First-principles data

Formula & Method & Remark & Result \\
\hline
P3121 GeO2(10-11) on P213 RuSi(100) & r2SCAN+rVV10 & - & work of separation (WoS) 1.77 J m-2; interfacial dipole shift 1.11 eV \\
P3121 GeO2(10-11) on Fddd Sc2Te3(001) & r2SCAN+rVV10 & - & work of separation (WoS) 0.86 J m-2; interfacial dipole shift 0.34 eV \\
lanthanum tristannide (111) with a nickel antimonide (0001) overlayer & r2SCAN+rVV10 & the work of separation and contact potential missed their lab checks & work of separation (WoS) 1.63 J m-2 \\
niobium phosphide (001) with a tantalum hemicarbide (10-10) overlayer & r2SCAN+rVV10 & the work of separation and contact potential missed their lab checks & work of separation (WoS) 3.76 J m-2; contact potential difference Φ(Ta2C) − Φ(NbP) 0.61 eV \\
niobium phosphide (001) with a Nb3S4 (11-20) overlayer & r2SCAN+rVV10 & the work of separation and contact potential missed their lab checks & work of separation (WoS) 0.96 J m-2; contact potential difference Φ(Nb3S4) − Φ(NbP) 0.17 eV \\
Cmcm YGe3(010) on I41/amd MoB(001) & r2SCAN+rVV10 & the work of separation and contact potential missed their lab checks & work of separation (WoS) 2.78 J m-2; contact potential difference Φ(YGe3) − Φ(MoB) 0.30 eV \\
Cu(001) on Si3N4(10−10) (α-silicon nitride structure) & r2SCAN+rVV10 & this method failed its lab check & interfacial cleavage energy 1.75 J m-2; adhesion energy W_ad (capped at twice the metal's surface energy) 1.75 J m-2; angle of contact 98 ° \\
Pmmn Cu3Sn(100) on I-42d SiO2(100) & r2SCAN+rVV10 & this method failed a lab check: work of separation & work of separation (WoS) 0.49 J m-2 \\